Compound & System & Functional & Remark & Result \\
\hline
gaseous MoCpH(CO) & name: carbonyl(cyclopentadienyl)hydridomolybdenum & ωB97X-D3(BJ) & - & zero-point energy 2.748 eV \\
gaseous HfMe(OMe)⁻ & doublet, anion of: methoxo(methyl)hafnium & ωB97X-D3(BJ) & - & zero-point energy 1.982 eV \\
gaseous Mg(NEtMe)(OH)⁻ & doublet, anion of: (ethylmethylamido)(hydroxo)magnesium & ωB97X-D3(BJ) & - & zero-point energy 3.292 eV \\
gaseous AsS & name: arsenic monosulfide & ωB97X-D3(BJ) & - & zero-point energy 0.039 eV; harmonic wavenumber 632 cm-1 \\
gaseous SnCl3(OPh)⁺ & doublet, cation of: trichloro(phenoxo)tin & ωB97X-D3(BJ) & - & zero-point energy 2.687 eV \\
gaseous GaH2F⁺ & doublet, rearranged, cation of: fluorodihydridogallium & ωB97X-D3(BJ) & - & zero-point energy 0.416 eV \\
gaseous GeF3Br⁻ & doublet, anion of: bromotrifluorogermane & ωB97X-D3(BJ) & - & zero-point energy 0.180 eV; lowest harmonic wavenumber 84 cm-1; highest harmonic wavenumber 640 cm-1 \\
gaseous RuOBr & name: bromooxoruthenium & ωB97X-D3(BJ) & a ground state's spin is unsure & zero-point energy 0.090 eV \\
gaseous Zr(NCO)(OMe)3⁻ & doublet, anion of: (isocyanato)trimethoxozirconium & ωB97X-D3(BJ) & - & zero-point energy 3.688 eV \\
gaseous RuOF3 & name: trifluorooxoruthenium & ωB97X-D3(BJ) & - & zero-point energy 0.252 eV; lowest harmonic wavenumber 96 cm-1; highest harmonic wavenumber 1100 cm-1 \\
gaseous InOCl & name: chlorooxoindium & ωB97X-D3(BJ) & - & zero-point energy 0.093 eV \\
gaseous MoCl3(NCMe)2⁺ & triplet, cation of: bis(acetonitrile)trichloromolybdenum & ωB97X-D3(BJ) & - & zero-point energy 2.711 eV \\
gaseous tBuI⁺ & doublet, cation of: tert-butyl iodide & ωB97X-D3(BJ) & - & zero-point energy 3.294 eV \\
gaseous Re(O)Me⁻ & quartet, anion of: methyloxorhenium & ωB97X-D3(BJ) & a ground state's spin is unsure & zero-point energy 0.997 eV; lowest harmonic wavenumber 147 cm-1; highest harmonic wavenumber 3072 cm-1 \\
gaseous Zr(OiPr)4⁺ & doublet, cation of: tetraisopropoxozirconium & ωB97X-D3(BJ) & - & zero-point energy 10.695 eV \\
gaseous SiMe3(iBu) & name: isobutyltrimethylsilane & ωB97X-D3(BJ) & - & zero-point energy 6.383 eV \\
gaseous SnMe2Br2 & name: dibromodimethyltin & ωB97X-D3(BJ) & - & zero-point energy 2.032 eV \\
gaseous GaMe2(OtBu)⁺ & doublet, cation of: (tert-butoxo)dimethylgallium & ωB97X-D3(BJ) & - & zero-point energy 5.360 eV \\
gaseous Si2Cl6⁺ & doublet, cation of: hexachlorodisilane (HCDS) & ωB97X-D3(BJ) & - & zero-point energy 0.337 eV; lowest harmonic wavenumber 33 cm-1; highest harmonic wavenumber 712 cm-1 \\
gaseous W(CO)5(NH3)⁻ & doublet, anion of: amminepentacarbonyltungsten & ωB97X-D3(BJ) & - & zero-point energy 2.087 eV \\
gaseous MoCl5(NMe3)⁺ & triplet, in loosely held pieces, cation of: pentachloro(trimethylamine)molybdenum & ωB97X-D3(BJ) & - & zero-point energy 3.477 eV \\
gaseous Mo(EtCp)(CO)(NO) & name: carbonyl(ethylcyclopentadienyl)(nitrosyl)molybdenum & ωB97X-D3(BJ) & - & zero-point energy 4.324 eV \\
gaseous SiCl3(OPh)⁻ & doublet, anion of: trichloro(phenoxy)silane & ωB97X-D3(BJ) & - & zero-point energy 2.720 eV \\
gaseous GeMe3Cl & name: chlorotrimethylgermane & ωB97X-D3(BJ) & - & zero-point energy 3.046 eV \\
gaseous ZrF2Cl⁻ & singlet, anion of: chlorodifluorozirconium & ωB97X-D3(BJ) & - & zero-point energy 0.115 eV \\
gaseous InClI⁻ & singlet, anion of: chloroiodoindium & ωB97X-D3(BJ) & - & zero-point energy 0.029 eV \\
gaseous Ni(C2Me2)(CO)3⁻ & doublet, in loosely held pieces, anion of: (2-butyne)tricarbonylnickel & ωB97X-D3(BJ) & - & zero-point energy 2.951 eV \\
gaseous Mo(NtBu)Br⁻ & triplet, anion of: bromo(tert-butylimido)molybdenum & ωB97X-D3(BJ) & - & zero-point energy 3.457 eV \\
gaseous ZnI⁺ & singlet, cation of: zinc monoiodide & ωB97X-D3(BJ) & - & zero-point energy 0.018 eV; harmonic wavenumber 291 cm-1 \\
gaseous Bi(SiH3)2⁻ & singlet, anion of: bis(silyl)bismuth & ωB97X-D3(BJ) & - & zero-point energy 1.324 eV \\
gaseous ZnMe2(py)⁺ & doublet, cation of: dimethyl(pyridine)zinc & ωB97X-D3(BJ) & - & zero-point energy 4.392 eV \\
gaseous CoF(CO)3⁻ & doublet, anion of: tricarbonylfluorocobalt & ωB97X-D3(BJ) & - & zero-point energy 0.664 eV; lowest harmonic wavenumber 52 cm-1; highest harmonic wavenumber 2095 cm-1 \\